Crystal; Case; Method; Remark; Result
Si0.5Ge0.5(100)-2×1 with one H saturating the dangling bond of each dimer atom; etch step (*Ge)2(*GeH)SiH + H2O(g) → (*Ge)(*GeH)SiH(OH) + *GeH (H2O breaking the Si-Ge back bond), attack on the 2.39 Å bond of the Si with pre-reaction bonds to H (1.49 Å) and Ge (2.38, 2.39, 2.45 Å), in a cell of 1.22 nm²; transition-state theory on rev-vdW-DF2//r2SCAN+rVV10; "r2SCAN+rVV10 missed its lab check on barriers; one random arrangement of the alloy"; "log10 reaction rate (s⁻¹ per free site, from gas, 1 Torr, 25 °C) -16.1; log10 reaction rate (s⁻¹ per free site, from gas, 1 Torr, 250 °C) -8.3; log10 reaction rate (s⁻¹ per free site, from gas, 1 Torr, 600 °C) -4.0; log10(k/s⁻¹) for barrier crossing from the adsorbed state at 25 °C -10.5; log10(k/s⁻¹) for barrier crossing from the adsorbed state at 250 °C -1.6"
Si(100)-(2×1) slab, one OH plus one H per dimer, every OH on the same row side; etch step (*Si)2(*SiH)Si(OH) + HF(g) → (*Si)(*SiH)SiF(OH) + *SiH (HF breaking the Si-Si back bond), cell area 1.18 nm²; transition-state theory on RPBE//r2SCAN+rVV10; r2SCAN+rVV10 missed its lab check on barriers; "log10 of the rate per empty site in s⁻¹ for gas-phase reactant at 1 Torr crossing the barrier at 25 °C -21.8; log10 of the rate per empty site in s⁻¹ for gas-phase reactant at 1 Torr crossing the barrier at 250 °C -11.2; log10 of the rate per empty site in s⁻¹ for gas-phase reactant at 1 Torr crossing the barrier at 600 °C -5.4; log10(k/s⁻¹) from the adsorbed state at 25 °C -17.3; log10(k/s⁻¹) from the adsorbed state at 250 °C -4.2; log10(k/s⁻¹) from the adsorbed state at 600 °C 2.8"
amorphous SiO2 with 4.1 OH per nm²; reaction O-H* + SiCl4 → O-SiCl3* + HCl (first ligand exchange), 1.45 nm² cell; transition-state theory on ωB97M-V//r2SCAN+rVV10 with a CCSD(T) cluster correction; "r2SCAN+rVV10 missed its lab check on barriers; one patch of a glass that a learned potential made"; "base-10 logarithm of the per-site rate (s⁻¹, per free site) of barrier crossing from the gas at 1 Torr and 100 °C -8.7; base-10 logarithm of the per-site rate (s⁻¹, per free site) of barrier crossing from the gas at 1 Torr and 200 °C -6.9; base-10 logarithm of the per-site rate (s⁻¹, per free site) of barrier crossing from the gas at 1 Torr and 300 °C -5.6; base-10 logarithm of the per-site rate (s⁻¹, per free site) of barrier crossing from the gas at 1 Torr and 400 °C -4.7; log10(k/s⁻¹) from the adsorbed state at 100 °C -5.7; log10(k/s⁻¹) from the adsorbed state at 200 °C -2.2"
slab of Ge(110) whose top-layer atoms are each capped with one H; etch step (*Ge)(*GeH)2GeH + HF(g) → (*Ge)(*GeH)GeHF + *GeH2 (HF breaking the Ge-Ge chain bond), in-plane cell area of 1.36 nm²; transition-state theory on HSE06-D3(BJ)//r2SCAN+rVV10; r2SCAN+rVV10 missed its lab check on barriers; "log10 reaction rate (s⁻¹ per free site, from gas, 1 Torr, 25 °C) -28.3; log10 reaction rate (s⁻¹ per free site, from gas, 1 Torr, 250 °C) -14.7; log10 reaction rate (s⁻¹ per free site, from gas, 1 Torr, 600 °C) -7.4; log10(k/s⁻¹) for barrier crossing from the adsorbed state at 25 °C -21.4"
Si3N4(0001) (β phase) covered by NH2 at 6.0 per nm² and NH at 6.0 per nm²; etch step (*N)2(*NH)Si(NH2) + HF(g) → (*N)(*NH)SiF(NH2) + *NH (HF breaking the Si-N back bond (to *N), with a neighbouring group of the surface as the proton's relay), cell area 1.50 nm²; transition-state theory on ωB97M-V//r2SCAN+rVV10 with a CCSD(T) cluster correction; r2SCAN+rVV10 missed its lab check on barriers; "log10 of the rate per empty site in s⁻¹ for gas-phase reactant at 1 Torr crossing the barrier at 25 °C -23.6; log10 of the rate per empty site in s⁻¹ for gas-phase reactant at 1 Torr crossing the barrier at 250 °C -12.5; log10 of the rate per empty site in s⁻¹ for gas-phase reactant at 1 Torr crossing the barrier at 600 °C -6.6; log10(k/s⁻¹) from the adsorbed state at 25 °C -22.9; log10(k/s⁻¹) from the adsorbed state at 250 °C -7.7; log10(k/s⁻¹) from the adsorbed state at 600 °C 0.3"